Computed values

[scalar-relativistic r2SCAN] an isolated pair of neutral Ti and I atoms, lowest electronic state found, positive if the I end is positive: permanent dipole moment (PDM) at R = 1.2 Å = 0.42 D, permanent dipole moment (PDM) at R = 1.3 Å = 0.53 D, permanent dipole moment (PDM) at R = 1.4 Å = -0.95 D, permanent dipole moment (PDM) at R = 1.5 Å = -1.98 D, permanent dipole moment (PDM) at R = 1.6 Å = -1.98 D, permanent dipole moment (PDM) at R = 1.8 Å = -1.64 D
[HSE06 + Boltzmann transport with a constant relaxation time] B2 LuAu, geometry optimized at the r²SCAN level (remark: the same calculation in r2SCAN missed its lab check on Hall coefficients for a constant mean free path): ordinary low-field Hall coefficient RH at 295 K (negative for electrons) = 0.736 ×10⁻¹⁰ m³/C
[RPBE//rev-vdW-DF2] *CHCHC(CHC)CHC + *O → *CCHC(CHC)CHC + *OH on Ni(111) (remark: not checked against measurements): surface reaction energy ΔE, each adsorbate in its own cell = 0.24 eV
[RPBE] CoSi2 (Fm-3m), Ta on Si's site (remark: not checked against measurements): formation energy above that of the most favorable Ta site, at the Co-rich extreme where the formation energy of a native defect falls to zero = 0.00 eV, formation energy above that of the most favorable Ta site, at the Si-rich extreme where the formation energy of a native defect falls to zero = 0.39 eV, E_f − E_f,min for Ta sites at mid-range chemical potentials = 0.17 eV